PET-OMAD-S (machine-learned potential) predicts that the (100) surface of ordered Si1.5Ge0.5C (I-4m2) (8.1-Å-thick slab) has a surface energy σ of 1.40 J/m2.
RPBE gives the (110) surface of rock-salt ScN (11.2-Å-thick slab) (remark: doubtful: it includes the strain energy of another functional's geometry) a surface energy σ of 2.50 J/m2.
DFT-PBE predicts that the (010) surface of YScN2 (yttrium scandium nitride) (C2/m) (6.7-Å-thick slab) has a surface energy σ of 2.04 J/m2.
DFT (LDA) gives the (001) surface of NiWO4 (nickel tungsten oxide) (P2/c) (4.9-Å-thick slab) a surface energy σ of 1.42 J/m2.
MACE-MPA-0 (machine-learned potential) predicts that the (11-20) surface of ordered Mg0.75Zn0.25O (R-3m) (7.6-Å-thick slab) has a surface energy σ of 1.87 J/m2.
DFT-PBEsol gives the (100) surface of HfTiO4 (C2/m) (15.1 Å film) a surface energy σ of 1.07 J/m2.
PET-OMat-S (machine-learned potential) gives the (110) surface of B2 NiAl (Pm-3m) (4.0 Å film) a surface energy σ of 1.60 J/m2.
PET-MAD-S 1.6 (machine-learned potential) gives the (110) surface of TaVRu2 intermetallic (P4/mmm) (4.1-Å-thick slab) a surface energy σ of 2.81 J/m2.
DFT-PBEsol predicts that the (11-20) surface of GeSi3C3Sn (R3m) (5.0-Å-thick slab) has a surface energy σ of 1.31 J/m2.
DFT-PBEsol gives the (110) surface of B2 TiZn (Pm-3m) (13.1-Å-thick slab) a surface energy σ of 2.10 J/m2.
DFT-r2SCAN predicts that the (001) surface of Ta2VC3 (Immm) (4.7 Å film) (remark: doubtful: it includes the strain energy of another functional's geometry) has a surface energy σ of 3.75 J/m2.
PET-OMat-S (machine-learned potential) predicts that the (0001) surface of In (R-3m) (5.7 Å film) has a surface energy σ of 0.30 J/m2. As measured, In (I4/mmm) has a mean surface energy of 0.674 J/m² (high temperature, near melting point).
DFT (LDA) predicts that the (11-20) surface of ordered Mg0.5Zn0.5Se (R3m) (4.0-Å-thick slab) has a surface energy σ of 0.46 J/m2.
DFT-PBE gives the (100) surface of Zr3Ga2 intermetallic (P4/mbm) (7.4-Å-thick slab) a surface energy σ of 1.97 J/m2.
DFT-PBE predicts that the (110) surface of PtF4 (platinum fluoride) (Fdd2) (10.1-Å-thick slab) has a surface energy σ of 0.62 J/m2.
DFT-PBEsol predicts that the (010) surface of ordered Hf0.5Ti0.5Ge (Amm2) (5.7-Å-thick slab) has a surface energy σ of 1.80 J/m2.
DFT-PBEsol gives the (001) surface of BaHgPb intermetallic (C2/m) (18.3-Å-thick slab) a surface energy σ of 0.48 J/m2.
r²SCAN+rVV10 gives the (110) surface of LiSc2Pt (Fm-3m) (9.2 Å film) (remark: doubtful: it includes the strain energy of another functional's geometry) a surface energy σ of 1.52 J/m2.
DFT (LDA) gives the (100) surface of tetragonal YOF (7.6-Å-thick slab) (remark: doubtful: it includes the strain energy of another functional's geometry) a surface energy σ of 1.20 J/m2.
rigid-ion Morse (force field) predicts that the (001) surface of MgZr2O5 (magnesium zirconium oxide) (Cmcm) (10.4-Å-thick slab) has a surface energy σ of 2.52 J/m2.
DFT-PBEsol gives the (100) surface of TiTaGe2Si2 (C2) (6.4-Å-thick slab) a surface energy σ of 1.97 J/m2.
DFT-PBEsol predicts that the (110) surface of tetragonal WSi2 (I4/mmm) (4.6-Å-thick slab) has a surface energy σ of 2.50 J/m2.
LAK gives the (100) surface of ordered Ge0.5Si0.5O2 (Pmn21) (8.3-Å-thick slab) (remark: doubtful: it includes the strain energy of another functional's geometry) a surface energy σ of 2.23 J/m2.
DFT (LDA) gives the (010) surface of ordered Zr0.5Ti0.5Ge (Amm2) (3.9-Å-thick slab) a surface energy σ of 1.95 J/m2.
DFT-PBE gives the (11-20) surface of KCaCO3F (P-6m2) (12.9-Å-thick slab) a surface energy σ of 0.42 J/m2.
DFT-r2SCAN predicts that the (010) surface of YGaAl2N4 (yttrium gallium aluminum nitride) (C2/m) (4.6-Å-thick slab) has a surface energy σ of 2.52 J/m2.
DFT (LDA) predicts that the (10-10) surface of Mn3Ir intermetallic (P63/mmc) (4.4-Å-thick slab) (remark: doubtful: it includes the strain energy of another functional's geometry) has a surface energy σ of 3.39 J/m2.
DFT-r2SCAN predicts that the (11-20) surface of ordered MgS0.5Se0.5 (R3m) (18.2-Å-thick slab) (remark: doubtful: it includes the strain energy of another functional's geometry) has a surface energy σ of 0.59 J/m2.
EAM (force field) gives the (110) surface of CrB-type ZrNi (6.3-Å-thick slab) a surface energy σ of 2.36 J/m2.
PET-OMAD-S (machine-learned potential) predicts that the (11-20) surface of Pb2SSe (R-3m) (8.6 Å film) has a surface energy σ of 0.34 J/m2.
PET-OMat-S (machine-learned potential) predicts that the (11-20) surface of wurtzite ZnSe (7.9-Å-thick slab) has a surface energy σ of 0.26 J/m2. As measured, ZnSe (F-43m) has a surface energy of 0.6 J/m² ((110) face, fracture energy, fracture experiments).
DFT-r2SCAN predicts that the (001) surface of YGe3 (yttrium germanide) (Cmcm) (7.8-Å-thick slab) has a surface energy σ of 0.94 J/m2.